DFT results

Within HSE06 on r2SCAN geometries, an In atom (bonded to 6 O at 2.12 to 2.22 Å) in low-density a-InGaZnO4 (ρ = 5.53 g/cm³) (pristine, quenched model 6) (remark: such values missed their lab check, which had only other elements; a learned potential made the glass) is found to have a C_Q(¹¹⁵In) of 150 MHz.